Computed values

compound & case & functional & remark & migration barrier at a hydrostatic volume change of -1.5% [eV] & migration barrier at a hydrostatic volume change of +1.5% [eV] & migration barrier at -2% biaxial strain in the (001) plane [eV] & migration barrier at +2% biaxial strain in the (001) plane [eV] & migration barrier at -1% strain under uniaxial stress along [100] [eV] & migration barrier at +1% strain under uniaxial stress along [100] [eV] \\
\hline
C54 TiSi2 & interstitial boron (B_i) diffusion, path: the lowest for long-range travel along one line & GGA-PBEsol & not checked against measurements & 1.841 & 1.706 & 2.043 & 1.541 & 1.819 & 1.731 \\